At the PBEsol level, Rh$_{2}$LiGe [Fm$\bar{3}$m] shows an energy of formation of -0.66 eV/atom.
As measured, GaAgS2 (I-42d) has a formation enthalpy of -302.8 kJ/mol (298 K, EMF). According to HSE06+D3, tetragonal GaAgS$_{2}$ has an energy of formation of -0.63 eV/atom.